Calculated properties

With HSE06+D3(BJ), we obtain for Sn2TiS2Se4 in P-3m1 (+3% biaxial strain in the (0001) plane, other dimensions held) a calculated VBM–CBM gap of 0.82 eV.